Calculated properties

We ran optB88-vdW on rev-vdW-DF2 geometries on an ordered monolayer of the thiol C12H10S (R-SH → RS* + ½ H2, R = biphenyl-4-yl) on bare Al(111) substrate (2-molecule cell, 4.84 molecules/nm²) (remark: not checked against measurements; a thicker slab binds a little more weakly) and found that its reaction energy per molecule relative to the uncoated surface and gas-phase molecules (negative = favorable) is -1.94 eV.
When an ordered monolayer of the amine C6H7N (R-NH2 → RNH2*, R = phenyl) on bare Re(0001) substrate (2-molecule cell, 3.81 molecules/nm²) is calculated with optB88-vdW on rev-vdW-DF2 geometries (remark: not checked against measurements; not every molecule is bonded to the surface; a ring has leant over, and binds through its carbons), the reaction energy per molecule relative to the uncoated surface and gas-phase molecules (negative = favorable) is -1.31 eV.
When an ordered monolayer of the amine C12H27N (R-NH2 → RNH2*, R = dodecyl) on clean rutile TiO2 (110) surface (1-molecule cell, 2.61 molecules/nm²) is calculated with optB88-vdW on rev-vdW-DF2 geometries (remark: not checked against measurements; sensitive to the slab's thickness), the reaction energy per molecule relative to the uncoated surface and gas-phase molecules (negative = favorable) is -2.78 eV.
When an ordered monolayer of the phosphonic acid C11H23O3P (R-PO(OH)2 → RPO3H* + ½ H2, R = undec-10-enyl) on bare Ta(110) substrate (2-molecule cell, 3.72 molecules/nm²) is calculated with BEEF-vdW on rev-vdW-DF2 geometries (remark: not checked against measurements), the reaction energy per molecule relative to the uncoated surface and gas-phase molecules (negative = favorable) is -3.35 eV and the φ (uncoated substrate) is 5.00 eV.